We ran DFT-PBEsol on monoclinic As6 Ga1 In7 Sb2 in No. 6 and found that its Hill shear modulus is 25.52 GPa, its E$_{VRH}$ is 65.92 GPa, its Poisson's ratio (Voigt–Reuss–Hill average) is 0.291 and its calculated Vickers hardness (empirical relation) is 3.854 GPa.
When monoclinic Br3 Cl1 Fr1 K2 Rb1 in No. 6 is calculated with DFT-r2SCAN, the Hill shear modulus is 7.24 GPa, the E$_{VRH}$ is 18.65 GPa, the FrRbK$_2$Cl$_4$–FrRbK$_2$Br$_4$ mixing energy (P2/m endmembers as reference) is 1.394 meV atom⁻¹, the Poisson's ratio (Voigt–Reuss–Hill average) is 0.289, the longitudinal sound speed in the polycrystalline material is 2.657 km/s and the transverse acoustic velocity v$_T$ in polycrystalline form is 1.448 km/s.
We ran PET-OMat-S (machine-learned potential) on hexagonal Pt2 Sc3 Sn3 in No. 189 and found that its Hill shear modulus is 41.95 GPa, its E$_{VRH}$ is 108.8 GPa, its single-crystal elastic constant C11 is 149.4 GPa, its single-crystal elastic constant C12 is 58.26 GPa, its single-crystal elastic constant C13 is 70.81 GPa and its single-crystal elastic constant C33 is 108.0 GPa.
When Ni6Ag2CoCu3Sn4 in Cm is calculated with PET-OMat-S (machine-learned potential), the Hill shear modulus is 38.24 GPa, the E$_{VRH}$ is 104.6 GPa, the largest normal-mode wavenumber at the simulation cell's Brillouin-zone center is 226.7 cm^-1, the Ni$_3$AgCu$_2$Sn$_2$–Ni$_3$AgCo$_2$Sn$_2$ mixing energy (Pm endmembers as reference) is 9.461 meV atom⁻¹, the Poisson's ratio (Voigt–Reuss–Hill average) is 0.367 and the longitudinal sound speed in the polycrystalline material is 4.398 km/s.